DFT results

[r2SCAN] tetragonal Na2CuPS4 (#82): formation energy = -0.81 eV per atom